Computed values

1. Ca2Cu3Zn (space group P63/mmc), (10-10) surface, 13.8 Å film: r2SCAN+rVV10 surface energy 0.9 J m⁻²